DFT results

We ran r2SCAN+rVV10 on Sn-119 Moessbauer spectrometry of SnInICl$_2$ in P1, no. 1 and found that its isomer shift against CaSnO3 or SnO2 (Sn) is 3.76 mm/s, its quadrupole splitting (Sn) is 1.12 mm/s, its field gradient Vzz (Sn) is -13.3 ×10²¹ V/m² and its field gradient's asymmetry (Sn) is 0.26.

When Sn-119 Moessbauer spectrometry of gold tin germanide Au$_6$Sn$_2$Ge in C2/m, no. 12 is calculated with r2SCAN, the isomer shift against CaSnO3 or SnO2 (Sn) is 2.32 mm/s, the quadrupole splitting (Sn) is 1.07 mm/s, the field gradient Vzz (Sn) is -12.7 ×10²¹ V/m² and the field gradient's asymmetry (Sn) is 0.32.

We ran r2SCAN on Sn-119 Moessbauer spectrometry of MgRhSn intermetallic in P4/nmm, no. 129 and found that its isomer shift against CaSnO3 or SnO2 (Sn) is 1.82 mm/s, its quadrupole splitting (Sn) is 0.73 mm/s, its field gradient Vzz (Sn) is -8.81 ×10²¹ V/m² and its field gradient's asymmetry (Sn) is 0.00.

When Sn-119 Moessbauer spectrometry of Ba$_3$Pd$_3$Sn intermetallic in Cmcm, no. 63 is calculated with r2SCAN, the isomer shift against CaSnO3 or SnO2 (Sn) is 1.84 mm/s, the quadrupole splitting (Sn) is 0.63 mm/s, the field gradient Vzz (Sn) is -7.28 ×10²¹ V/m² and the field gradient's asymmetry (Sn) is 0.52.